trigonal InVMo2O8 [P-3m1, #164] by r2SCAN+U => in-plane (ab) hole effective mass 4.7 m₀
rhombohedral BaAu9Sb2 [R-3m, #166] by r²SCAN => magnitude of the Sb quadrupole coupling constant 103 MHz, max. NQR freq. (Sb) 30.9 MHz
cubic Y4Pd12In [Im-3m, #229] by r²SCAN => plasma frequency 3.14 eV, Fermi velocity v_F (rms) 6.67 ×10⁵ m/s, resistivity–mean free path product (ρλ) 35.1 ×10⁻¹⁶ Ω m²
tetragonal BaMg4Zn9 [I4/mcm, #140] by r²SCAN => magnitude of the Mg quadrupole coupling constant 3.49 MHz, max. NQR freq. (Mg) 1.04 MHz
monoclinic C8H10N8O4Zn2 [C2/c, #15] by r2SCAN+rVV10 => V_zz at the Zn nucleus 3.49 ×10²¹ V/m², asymmetry parameter of the electric field gradient at Zn 0.73, magnitude of the Zn quadrupole coupling constant 10.3 MHz, max. NQR freq. (Zn) 2.85 MHz
rhombohedral AlRuF6 [R-3, #148] by r²SCAN => electron occupation of the 3p subshell per aluminum atom 0.5, barycentre of the filled part of the Al 3p band referenced to the valence band edge E_v -6.99 eV, electron occupation of the 4d subshell per ruthenium atom 6.0, barycentre of the filled part of the Ru 4d band referenced to the valence band edge E_v -2.19 eV, electron occupation of the 2p subshell per fluorine atom 5.6, barycentre of the filled part of the F 2p band referenced to the valence band edge E_v -5.53 eV
tetragonal Mg2Ni5GaB2 [P4/mbm, #127] by r²SCAN => bare Drude plasma energy 3.96 eV, lowest bare plasma energy over all polarisations 3.06 eV, lowest bulk plasmon energy 15.03 eV, −ε_1/ε_2 at 633 nm 0.22, solar absorptance of an opaque sample 40 %, visible light transmittance of a 10 nm film 32 %
orthorhombic Ir2S3 [Pbcn, #60] by r²SCAN => bandgap pressure coefficient α_P 12.3 meV/GPa, calculated change in band gap per unit volumetric strain -2.34 eV, calculated change in the smallest direct energy gap per unit volumetric strain -2.98 eV, bulk modulus B 191 GPa
monoclinic BiTiSe2 [C2/c, #15] by r²SCAN => K_0 57 GPa
monoclinic Hf3Zr2P2 [C2/m, #12] by r²SCAN => E_f -0.93 eV atom⁻¹
AgCrP2Se6 [C2] by r2SCAN+rVV10 => Cr local moment 2.92 μB
hexagonal CaScPd2As2 [P63/mmc, #194] by r²SCAN => V_zz at the Ca nucleus -0.02 ×10²¹ V/m², V_zz at the Sc nucleus 2.34 ×10²¹ V/m², asymmetry parameter of the electric field gradient at Sc 0.00, magnitude of the Sc quadrupole coupling constant 12.5 MHz, max. NQR freq. (Sc) 2.67 MHz, V_zz at the As nucleus 2.47 ×10²¹ V/m²
Li3Au3Zn2 [Immm] by r²SCAN => E_f -0.45 eV atom⁻¹
orthorhombic N2O3 [P212121, #19] by r2SCAN+rVV10 => CBM effective mass 13.00 m₀
rhombohedral LaY3Co8 [R3m, #160] by r²SCAN => La local moment -0.31 μB
V3Ru3Rh2 [Pmmm] by r²SCAN => volume magnetization μ_0M 0.081 T, spin polarization at the Fermi level 22 %